crystal & space group & theory & formation energy [eV atom⁻¹] \\
\hline
CaMgAsI & R$\bar{3}$m & PET-OMat-S+D3(BJ) (machine-learned potential) & -1.32 \\